Simulation summary

film of fcc Al(111) on C15 LuIr2(110) / r2SCAN+rVV10 / work of separation (WoS) 4.26 J m⁻² / minimum distance across the interface d_min 2.38 angstrom / contact potential V_c -0.567 eV
P63/mmc MoSe2(0001) on R-3m RbLuO2(10-14), fit 2 / r2SCAN+rVV10 with HSE06 band edges / VBO (MoSe2 relative to RbLuO2) -0.105 eV / CBO (MoSe2 relative to RbLuO2) -3.87 eV
K/BeTe(001) interface / r²SCAN / interface energy per unit area -1.79 J m⁻²
P-3m1 Co2AlSi2(0001) on Fm-3m LaH2(111) / r2SCAN+rVV10 / work of separation (WoS) 2.76 J m⁻² / minimum distance across the interface d_min 1.75 angstrom / contact potential V_c 2.63 eV
film of cubic RbBr(100) on scheelite-type HfGeO4(001) / r2SCAN+rVV10 / work of separation (WoS) 0.361 J m⁻² / minimum distance across the interface d_min 3.00 angstrom / interface dipole barrier -1.25 eV
AlZr on amorphous HfSiO4 / r²SCAN (remark: a learned potential made the glass) / metal work function after separation from the dielectric 3.50 eV / work of separation with slabs frozen at the interface geometry 1.92 J m⁻²
film of tetragonal TlSe(110) on tetragonal AlInAs2(100) [zincblende (110)] / r2SCAN+rVV10 / work of separation (WoS) 0.624 J m⁻² / minimum distance across the interface d_min 2.51 angstrom / interface dipole barrier -1.15 eV
Pm2Si2Y(100) surface (space group P4/mbm, tetragonal) / r²SCAN / surface energy σ 1.25 J m⁻²
film of orthorhombic Pb3O4(110) on cubic Cs2PtCl6(111) / r2SCAN+rVV10 / work of separation (WoS) 0.354 J m⁻² / minimum distance across the interface d_min 3.11 angstrom / interface dipole barrier 0.0619 eV
F-43m TiCoSb(110) on F-43m InP(110) / r2SCAN+rVV10 / work of separation (WoS) 2.39 J m⁻² / minimum distance across the interface d_min 2.20 angstrom / interface dipole barrier -0.181 eV
HfSi on InGaAs2(110) / r2SCAN with HSE06 band edges (remark: this method failed a lab check: a barrier's change between two contacts on one III–V crystal; this method failed a lab check: a barrier's change between two nitrides or other such compounds on Si or Ge) / Schottky barrier height for electrons -0.170 eV / Schottky barrier height for holes 0.689 eV
film of rhombohedral GaF3(11-20) on monoclinic ZrO2(110) / r2SCAN+rVV10 / work of separation (WoS) 2.00 J m⁻² / minimum distance across the interface d_min 1.85 angstrom / interface dipole barrier 3.68 eV
Pmn21 Ag3PS4(010) on C2/c MgGeO3(11-1) / r2SCAN+rVV10 / work of separation (WoS) 0.642 J m⁻² / minimum distance across the interface d_min 2.19 angstrom / interface dipole barrier -1.47 eV
film of orthorhombic SrGd2O4(001) on orthorhombic ScAlN2(010) [wurtzite (10-10)] / r2SCAN+rVV10 / work of separation (WoS) 2.23 J m⁻² / minimum distance across the interface d_min 2.07 angstrom / interface dipole barrier -0.0664 eV
F-43m ScPdSb(110) on Fm-3m Xe(110) / r2SCAN+rVV10 / work of separation (WoS) 0.268 J m⁻² / minimum distance across the interface d_min 3.31 angstrom / interface dipole barrier 1.09 eV
C2/m Ni3Sn4(001) on I4/mmm TaNi2(001) / r2SCAN+rVV10 / work of separation (WoS) 3.17 J m⁻² / minimum distance across the interface d_min 2.17 angstrom / contact potential V_c -0.776 eV